First-principles data

pristine RuAl (110) facet, surface Ru atom (bonded to 6 Al and 4 Ru, and to F of the adsorbate; 0.1 Å above the adsorbate-free surface's top heavy atom; one of 3 alike) beside reacted WF6 (split into F4W (on Al and Ru) and 2 × F (on Al and Ru)), coverage 1.00 per nm²
functional: RPBE ΔSCF on r²SCAN+rVV10 geometries
remark: its lab check passed, but had no case like this; other products may be lower
Ru 3d5/2 chemical shift referenced to the substrate's own Ru 3d5/2 line: -0.05 eV